| compound | symmetry | method | mean atomic volume [Å³/atom] |
|---|---|---|---|
| Na2H3CO4F | P21/m | DFT-PBEsol | 9.8 |